DFT results

Compound; Symmetry; Case; Functional; Remark; Result
sapphire (Al2O3); -; Fe replacing Al, charge -2, spin 3/2, about C3 symmetry, nucleus: Al with 6 O at 1.77 to 2.03 Å, 3.1 Å from the atom with the most spin, mean of 3 alike; hybrid DFT (HSE06); -; "aluminum-27 nuclear quadrupole coupling eQV_zz/h -6.36 MHz; nuclear quadrupole coupling asymmetry η 0.47; net unpaired spin inside the atomic Voronoi polyhedron 0.000 electrons"
α-quartz SiO2(0001) with 9.7 Q2 silanols (OH groups) per nm²; -; etch step (*O)2SiF2 + HF(g) → (*O)SiF3 + *OH (HF breaking the Si-O back bond, with a neighbouring group of the surface as the proton's relay), 1.44 nm² cell; ωB97M-V//r2SCAN+rVV10 with a CCSD(T) cluster correction; "r2SCAN+rVV10 missed its lab check on barriers; a higher saddle may lie on the way; the saddle covers only a later part of the step; the saddle covers only part of the step"; barrier height for the reverse reaction 0.71 eV
CH2CHCHCH2O* dissociation to CH2CHCHCHO* + H* at the (211) surface of rhodium; -; -; optB88-vdW//rev-vdW-DF2; not checked against measurements; surface reaction energy ΔE, each adsorbate in its own cell -0.73 eV
Be–Mn pair (neutral atoms, isolated); -; lowest electronic state found, spin-unrestricted; scalar-relativistic r2SCAN; -; "⟨S²⟩ at 0.35 Å 0.75; ⟨S²⟩ at 0.4 Å 0.75; ⟨S²⟩ at 0.45 Å 0.75; ⟨S²⟩ at 0.5 Å 0.75; ⟨S²⟩ at 0.6 Å 0.75; ⟨S²⟩ at 0.7 Å 0.75"
OH-terminated wz-CoO(0001), 5.7 bridge-bonded OH per nm², a model for cobalt's native oxide; -; reaction O-H* + HfCl4 → O-HfCl3* + HCl, 1.40 nm² cell; optB88-vdW//r2SCAN+rVV10; "r2SCAN+rVV10 missed its lab check on barriers; includes a rearrangement of the surface; other bonds change too; the products lie above the transition state; the saddle covers only an earlier part of the step; the saddle covers only part of the step; this method nearly closes the oxide's gap"; barrier height measured from the adsorbed state 0.63 eV
clean AlAs(110) surface; -; reaction In (adatom) + Al (top layer) → In (top layer) + Al (adatom) (an adatom's exchange into the top layer), 1.36 nm² cell; r2SCAN+rVV10; -; "ZPE correction to the barrier -0.02 eV; zero-point vibrational energy (ZPVE) correction to the reaction energy -0.01 eV"
O vacancy near the interface between monoclinic HfO2(001) and amorphous SiO2, HfO2 on top; -; 2.5 Å into the monoclinic HfO2 from interface 1, at a site bonded to 4 Hf, Fermi level at the VBM of monoclinic HfO2, against O2 molecules; DFT (r2SCAN); "one site in one model; not checked against measurements"; "defect formation energy in charge state +2 1.01 eV; defect formation energy in charge state +1 3.82 eV; defect formation energy in charge state 0 6.56 eV; defect formation energy in charge state -1 10.82 eV; defect formation energy in charge state -2 15.51 eV"
zinc-blende GeSi; F-43m; Se replacing Ge, ordered model, charge +2; DFT (PBEsol); from a small supercell, whose images affect the defect strongly; "d(Se–Si) for the 4 closest Si atoms 2.52 Å; Se–Si stretching force constant for the 4 nearest Si neighbors 2.5 eV/Å²"
(0001) surface of β-Si3N4 with NH2 and NH coverages of 6.0 and 6.0 nm⁻²; -; "C atom (in C4H12NSi; bonded to 3 H and N; one of 2 alike) of the adsorbed product of the step N-H* + SiMe2(NMe2)2 → N-SiMe2(NMe2)* + HNMe2, coverage 0.67 per nm²"; r2SCAN on r2SCAN+rVV10 geometries; the product may have lower forms; "atoms-in-molecules (AIM) charge on C in the ground state 0.37 e; Bader charge of C with the core hole (hole charge included) -0.77 e; number of electrons gained by the adsorbate on core-hole formation from Bader analysis, which overestimates the charge transfer 0.09; spread of initial-state C 1s binding-energy shifts over like sites (maximum minus minimum) 0.12 eV"
BHCl2 adsorbed on Ni(111); -; -; rev-vdW-DF2; -; "adsorption-induced change in zero-point energy -0.01 eV; q_Bader(ads) -0.40 e; change in work function due to adsorption of one adsorbate per 0.85 nm² -0.23 eV; ω_max of the adsorbate (harmonic) 1825 1/cm"
the reaction cyclo[CH(O)CH2CH2CHCHCH]* + O* → cyclo[CCHCH(O)CH2CH2CH]* + OH* on Ru(0001); -; -; rev-vdW-DF2; not checked against measurements; surface reaction energy ΔE, each adsorbate in its own cell 0.78 eV
Mo(110), with half a layer of O in threefold hollows (2×1); -; "N atom (bonded to 2 C and Sn; one of 2 alike) of intact adsorbed Sn(NMe2)4, coverage 0.89 per nm²"; RPBE ΔSCF on r2SCAN+rVV10 geometries; "not checked against measurements; the hole is probably overscreened in this small cell"; ΔBE(N 1s) relative to N bound to 2 C and Sn in TDMASn vapor after adding the pre-adsorption work function φ -0.51 eV
MoSi2; I4/mmm; random distribution of P on the Si sublattice, 3.2 per 100 lattice sites, or 5% of the Si sites; LDA on PBEsol geometries; -; N(EF) 0.16 states/(eV atom)
Cp adsorbed on Al/Ni-terminated NiAl(110); -; -; rev-vdW-DF2; this method missed its lab check; reaction energy of formation from gaseous CH4 and gaseous H2 5.38 eV
N at the coincidence boundary between Mo (110) and TiN (001); -; one solute atom per 0.84 nm², matched at 12:10 surface cells, rotated by 26.2°, TiN strained by -1.9% and -4.1%; DFT (r2SCAN); "not checked against measurements; an idealized interface, with no sites tried inside the TiN"; solute trapping energy at the most stable trap site relative to an interstitial site in bulk Mo, negative if trapped -2.32 eV
Sc–Ir pair (neutral atoms, isolated); -; lowest electronic state found, classical scattering by the repulsive part of the potential, by centre-of-mass energy; scalar-relativistic LDA; not checked against measurements; "cross section for momentum transfer at an energy of 100 eV 3.93 Å²; cross section for momentum transfer at an energy of 300 eV 2.62 Å²; cross section for momentum transfer at an energy of 1000 eV 1.51 Å²; cross section for momentum transfer at an energy of 3000 eV 0.806 Å²"
RP Ba3Hf2O7; -; stress-free, space group I4/mmm; r2SCAN+rVV10; not checked against measurements; "O character of the VBM 0.99; Hf character of the CBM 0.64; Ba character of the CBM 0.29; O character of the CBM 0.06"
bare Co(0001); -; ordered monolayer of the carboxylic acid C5H10O2 (R-COOH → RCOO* + ½ H2, R = butyl), 3.81 molecules per nm², 1 per cell; rev-vdW-DF2; "not checked against measurements; uncertain by about 0.2 μB"; change in spin moment of the ferromagnetic slab upon adsorption -0.1 μB per molecule
In-As scission by HOAc (aqueous, InAs modeled as the cluster In(OH)2(H2O)-AsH2); -; 3 further explicit waters, etchant at 1 mol/L, an alternative to the lowest path found, a path on which the metal first binds the new group; r2SCAN-D4/SMD//B3LYP-D4; "this method missed its lab check; the vibrations don't confirm a saddle; the metal has fewer neighbors than in many solids, so may react far more easily than its film; the metal may hold too few waters; ωB97M-V's barriers on metals are below measured ones"; ΔG‡ at 25 °C (maximum rise in G from the reactants or any prior minimum) 94.7 kJ mol⁻¹
Ti–Zn pair (neutral atoms, isolated); -; lowest electronic state found; scalar-relativistic r2SCAN; -; "gap from the lowest to the next electron configuration found with the atoms 1.3 Å apart 0.04 eV; gap from the lowest to the next electron configuration found with the atoms 1.4 Å apart 0.29 eV; gap from the lowest to the next electron configuration found with the atoms 1.5 Å apart 0.46 eV; gap from the lowest to the next electron configuration found with the atoms 1.6 Å apart 0.51 eV; gap from the lowest to the next electron configuration found with the atoms 1.8 Å apart 0.76 eV; gap from the lowest to the next electron configuration found with the atoms 2 Å apart 0.47 eV"
gas-phase reaction cyclo[CH(SiH3)CHCHCHCH] → Cp + SiH3; -; -; rev-vdW-DF2//PBE0-D3(BJ); -; reaction enthalpy at 298 K 283.0 kJ mol⁻¹
the reaction Ta(NH)Br2* → TaNBr2* + H* on N-terminated ε-TaN(10-11); -; -; rev-vdW-DF2; -; "N-H bond length in the transition state (breaking bond) 1.36 Å; transition-state imaginary-mode wavenumber with immobile slab atoms, sign dropped 1625 1/cm; net charge on the adsorbate at the saddle point (Bader partitioning) -0.56 e; ZPE correction to Ea,fwd -0.13 eV"
wurtzite Al0.75Sc0.25N with La on 16.7% of the cation sites; -; (0001) film at +2% biaxial strain, one quasi-random Al28Sc12La8N48 cell, single domain; DFT-LDA; not checked against measurements; "stress-form piezoelectric constant (e33) 2.95 C/m²; stress-form piezoelectric constant (e31) -0.67 C/m²; stress-form piezoelectric constant (e15) -0.47 C/m²; e31,eff of a substrate-clamped thin film -2.78 C/m²"
Nd-doped tetragonal (P42/nmc) HfO2 with Nd on 6.25% of cation sites and compensating vacancies on 1.56% of O sites; -; stress-free, one quasi-random Hf30Nd2O63 cell; r2SCAN+rVV10; the tetragonal cell is distorted, and is tetragonal only on average; volume per cation 33.53 Å^3
the reaction Ti(N(CH3)2)4* → Ti(N(CH3)2)3* + N(CH3)2* on Al-terminated Al3Ti(110); -; -; optB88-vdW//rev-vdW-DF2; this method puts whole depositions too far uphill; surface reaction energy ΔE, each adsorbate in its own cell -1.28 eV
Mg–Os pair (neutral atoms, isolated); -; lowest electronic state found; scalar-relativistic r2SCAN; -; "gap from the lowest to the next electron configuration found with the atoms 1.4 Å apart 0.44 eV; gap from the lowest to the next electron configuration found with the atoms 1.5 Å apart 0.87 eV; gap from the lowest to the next electron configuration found with the atoms 1.6 Å apart 0.57 eV; gap from the lowest to the next electron configuration found with the atoms 1.8 Å apart 0.01 eV; gap from the lowest to the next electron configuration found with the atoms 2 Å apart 0.52 eV; gap from the lowest to the next electron configuration found with the atoms 2.2 Å apart 0.41 eV"
clean (110) facet of W; -; "pentakis(dimethylamido)tantalum adsorbed on a full inhibitor layer of bis(dimethylamino)dimethylsilane (bound by SiMe2(NMe2)2 → SiC4H12N* + C2H6N*; 1.3 per nm²), 1.48 nm² cell"; r2SCAN+rVV10; -; "closest H···H contact between the adsorbed molecule and the inhibitor layer 2.12 Å; Δz of the precursor's Ta from the undisturbed layer's top heavy atom, positive above it 3.7 Å; q_Bader of the adsorbed molecule 0.00 e"
amorphous In-Ga-Zn oxide (In:Ga:Zn = 4:2:3); -; "Zn atom (neighbours O at 1.93, 1.95, 1.96 and 1.99 Å; nearest metal Zn at 2.99 Å; 4.02 Å from the defect) at interstitial H (charge 0; as H on metal; nearest metals Zn at 1.8 Å, Ga at 2.6 Å, Zn at 2.8 Å, In at 2.8 Å and In at 3.1 Å)"; DFT (r2SCAN); "a learned potential made the glass; the structure isn't a minimum in HSE06; the isotropic part lacks core polarization; this form is never the stable one in HSE06"; "isotropic value of the ⁶⁷Zn hyperfine A tensor 0.6 MHz; ⁶⁷Zn hyperfine principal value (smallest in magnitude) -0.3 MHz; intermediate-magnitude principal value of the ⁶⁷Zn hyperfine tensor -1.2 MHz; principal ⁶⁷Zn HFCC (largest in magnitude) 3.5 MHz"
dissociation of adsorbed AlHF2 into adsorbed AlHF and F on the Al/Co-terminated CoAl(110) surface; -; -; harmonic transition-state theory on r2SCAN+rVV10//rev-vdW-DF2; "the same calculation in rev-vdW-DF2 missed its lab check on barriers; the slab's lower magnetic state isn't used"; "log10 of the forward rate constant in s⁻¹ at 200 °C 6.5; log10 of the forward rate constant in s⁻¹ at 300 °C 7.6; log10 of the forward rate constant in s⁻¹ at 400 °C 8.5; log₁₀(k_−1/s⁻¹), reverse step, per site with θ = 1 for each reacting adsorbate, T = 300 °C 11.9; log10 of the reactive sticking probability at 300 °C 0.0"
gaseous GeMe3(CH2tBu); -; name: trimethyl(neopentyl)germane; ωB97X-D3(BJ); -; zero-point energy 7.116 eV
one Ga atom on a free-standing graphene monolayer with a divacancy and 4 substitutional O at its rim; -; where it lands; r2SCAN+rVV10; -; "net Bader charge of Ga 0.83 e; nearest-neighbour Ga–O distance 2.39 Å"
the gas-phase reaction Al(N(CH3)2)2F → AlH(N(CH3)2)F + CH3NCH2; -; -; PBE0-D3(BJ); not checked against measurements; "reaction enthalpy at 298 K 173.4 kJ mol⁻¹; ΔrS(298 K, 1 bar) 170 J/(mol K)"